compound; case; functional; remark; net number of Mo atoms deposited per unit area per cycle at 200 °C [atoms/nm²]
thermal (plasma-free) ALD of Mo on Mo(321), Mo(C6H6)2 + CH3OH chemistry; doses: 10 Pa for 2 s then 100 Pa for 10 s, with 5 s purges; a mean-field microkinetic model on RPBE//rev-vdW-DF2 (worse than guessing on published processes); "this model missed its lab check; every site acts as a step edge in the model; the precursor already loosens a ligand as it lands; the model has no sink for the precursor's carbon, so any that stays limits growth; saturation is unsure, as dense layers rebuild the surface; no growth of Mo, with solid C favoured; that may be false, as this functional puts deposition too far uphill; not yet steady"; 0.0075